Compound & Case & Functional & Remark & Smallest bonded Hf–Cl distance [Å] & max. Hf-Cl bond distance [Å] & Length of the shortest bond from hafnium to surface oxygen [Å] & max. Hf-O bond length (adsorbate-substrate) [Å] & Vertical distance above the highest heavy atom of the adsorbate-free surface [Å] \\
\hline
Ge(100)-(2×1), with one OH and one H on each dimer, and every OH on the same side of the row & Hf atom (bonded to 4 Cl, and to 2 O of the surface) of intact adsorbed HfCl4, coverage 0.78 per nm² & r²SCAN+rVV10 & at best metastable, as a reacted form is lower & 2.34 & 2.43 & 2.26 & 2.29 & 1.4 \\